First-principles data

Task: estimate the PBEsol result for FeCl2 [C2/m] (+1% uniaxial strain along [010]) (remark: not the ground state).
Answer: largest on-site spin moment 3.365 μ_B
As measured, unstrained FeCl2 (hexagonal, R-3m) has an ordered moment of 4.4 μB (for Fe, neutron diffraction).

Task: estimate the PBE result for rock-salt CrN [Fm3̄m] (-2% uniaxial strain along [111]) (remark: not the ground state).
Answer: magnetic moment 1.2 μB per atom